Crystal  System  Theory  Remark  Segregation energy from a substitutional site in bulk WSi2 (negative if bound) (most stable site) [eV]
P substituted for W at the (211) twin boundary of C11b-type WSi2  one solute atom per 0.85 nm²  RPBE  not checked against measurements; the solute relaxes over 1 Å off that site  -2.18